Computed values

Br in place of one Si atom 6.1 Å below the Si-terminated CoSi2(111) surface was studied in RPBE on rescaled rev-vdW-DF2 geometries (remark: the same calculation in rev-vdW-DF2 missed its lab check on pure metals; the thin clean slab is slightly more stable with its upper planes slid), where its substitution energy ΔE_sub (Br source: HBr gas minus 0.5 H2, Si sink: solid Si) equals 3.71 eV.
Within r2SCAN+rVV10 on rescaled rev-vdW-DF2 geometries, Si-terminated hexagonal MoSi2(10-11) with one Mo atom 2.4 Å below the surface replaced by P (phosphorus relaxes away from the ideal site) (remark: the same calculation in rev-vdW-DF2 missed its lab check on pure metals; metastable, as a structure with a displaced host atom lies lower) is found to have a ΔE for host + PH3(g) → host with P in place of one Mo + 3/2 H2(g) + Mo(s) of 3.01 eV and an impurity segregation energy, E(this site) − E(same site type 4.6 Å deep) of -1.55 eV.